Calculated properties

Calculations on InZr3N5 (Cmcm) with r2SCAN yield a magnetic moment of 0.00 μB per atom.

Calculations on the AgBi4ReO10(-111) surface (P-1) with r2SCAN yield a surface energy of 0.35 J/m².

With r2SCAN, we obtain for a He interstitial (He_{i}) in Y5Ni8Cu4 (Imm2) a change of the cell's net moment with one He atom added of 0.00 μB.

Calculations on the Na2LiBa4AgTe4F4(112) surface (P222) with r2SCAN+rVV10 yield a surface energy of 0.48 J/m².

With HSE06, we obtain for CrTe7O16 (P1) a theoretical band gap of 2.76 eV.

Calculations on LiCuO2 (P21/m) with r2SCAN+U+rVV10 yield a formation energy of -1.23 eV per atom.

With r2SCAN, we obtain for the (210) surface of MoB (molybdenum monoboride) (Pnma) a surface energy of 2.49 J/m².

With G0W0 from r2SCAN (with r2SCAN's spin-orbit coupling added), we obtain for ThGeS4 (I41/a) a theoretical least direct gap by G0W0 with spin-orbit coupling of 2.15 eV and a theoretical excess of the least direct gap over the band gap by G0W0 with spin-orbit coupling of 0.32 eV.

Calculations on B2AsP (Pna21) with r2SCAN+rVV10 yield a density of 4.21 g/cm³, an energy above competing phases of 20 meV/atom and a cohesive energy of 5.09 eV/atom.

Calculations on KLa3NiPtTe3 (R-3m) with r2SCAN+D4 yield a formation energy of -1.40 eV per atom.

With r2SCAN, we obtain for Zr11Ge5O32 (P-4) a formation energy of -3.14 eV per atom.

With HSEsol, we obtain for BaY2Te4 (Pnma) a magnetic moment of 0.00 μB per atom.

With r2SCAN+rVV10, we obtain for VSbI2 (P-3m1) a bulk modulus of 20 GPa.

With r2SCAN+rVV10, we obtain for ordered Ga0.5Al1.5Te3 (Pm) a shear modulus of 9 GPa and a Young's modulus of 23 GPa.

Calculations on RbTaMoSe4 (Pmm2) with r2SCAN+rVV10 yield a magnetic moment of 0.00 μB per atom.

Calculations on NaSr6Nb16O32 (Pmm2) with r2SCAN yield a volume of 13.6 Å³ per atom.

Calculations on Fe10Pd17Al3 (Cmmm) with r2SCAN yield a magnetic moment of 1.20 μB per atom.

Calculations on KCa3CeV3O13 (P-1) with r2SCAN+U yield a formation energy of -2.99 eV per atom.

Calculations on Tl4Sr8AlNb10ReO40 (P4/m) with DD-r2SCANH with spin-orbit coupling yield a theoretical band gap of 2.47 eV.

Calculations on Ti4C3Bi (P63/mmc) with r2SCAN yield a formation energy of -0.78 eV per atom.

Calculations on TiSnB2O3N2 (P312) with HSE06 yield a theoretical least direct gap of 3.68 eV and a theoretical band gap with spin-orbit coupling of 3.27 eV.

With r2SCAN, we obtain for the Ti3TaSi4(110) surface (Pm) a surface energy of 1.81 J/m².

Calculations on Sn3V4O16 (C2/m) (gap: HSE06, wavelength: 589, thickness: 500) with r2SCAN with independent particles and HSE06's gap yield a spread of the onset of absorption between polarisations of 0.36 eV, an absorption coefficient at 589 nm of 0.00 per μm, a limiting solar efficiency of a film 500 nm thick of 0.0 %, an electronic permittivity by independent particles of 4.00 and a Abbe number of 25.9.

With r2SCAN+rVV10, we obtain for the Ti3V2As3(0001) surface (P63/mcm) a surface energy of 1.60 J/m².

Calculations on the (100) surface of Ag13Zn2 (P-1) with r2SCAN yield a work function of 4.09 eV.

Calculations on WO3 (P-421m) with r2SCAN yield a theoretical band gap of 2.32 eV. When WO3 (P21/c) is measured, the band gap is 2.75 eV.

Calculations on CdO2 (Pnnm) with r2SCAN+rVV10 yield a magnetic moment of 0.00 μB per atom.

With r2SCAN, we obtain for the Hf2SbN(10-13) surface (P63/mmc) a surface energy of 1.09 J/m².

With r2SCAN, we obtain for Zr24Sn7TeO64 (P-43m) a density of 6.41 g/cm³, an energy above competing phases of 62 meV/atom and a cohesive energy of 6.74 eV/atom.

Calculations on TaGe2 (tantalum digermanide) (Pnma) with LDA yield a shear modulus of 104 GPa and a Young's modulus of 257 GPa.

Calculations on Ba2MoO5 (Pna21) with HSE06 yield a theoretical band gap of 4.17 eV.

With r2SCAN+U, we obtain for Al3VO6 (P1) a largest atomic moment of 1.50 μB, a magnetisation of 0.00 T and a lead of parallel spins over the best other order of -11 meV per magnetic atom.